First-principles data

Within DFT-LDA, ordered Hf0.75Zr0.25O2 (space group P-42m, tetragonal) (+2% strain along the [001] axis, no transverse cell relaxation) is found to have a calculated direct gap Eg,dir of 4.446 eV.